Q: What does HISS give for Ca2Co3Cd intermetallic (R-3m, No. 166) (120° magnetically ordered state)?
A: The total magnetic moment per atom is 0.00 μ_B/atom.

Task: estimate the PBEsol result for Ag2NiGeSe4 (I-4, No. 82) (in the ferromagnetic phase).
Answer: total magnetic moment per atom 0.08 μ_B/atom